First-principles data

formula	system	theory	remark	¹H Fermi contact coupling [MHz]	electron–nuclear dipolar coupling A_dip of ¹H (A∥ = A_iso + 2A_dip) [MHz]	N↑ − N↓ in the atom's Voronoi cell [electrons]
zinc blende SiC	H_i–P_Si center, 3C polytype, charge +1, spin 1/2, about C3v symmetry, nucleus: H with 1 C at 1.09 Å and 1 P at 1.72 Å, part of the defect, 1.72 Å from the atom with the most spin	r²SCAN on HSE06 geometries	this charge is never the stable one	-15.6	14.0	0.041
hexagonal BN	H_i–C_B center, at the measured lattice, charge +1, spin 1/2, about C3v symmetry, nucleus: H with 1 C at 1.20 Å, part of the defect and with the most spin	r²SCAN on HSE06 geometries	this charge is never the stable one	450	15.0	0.161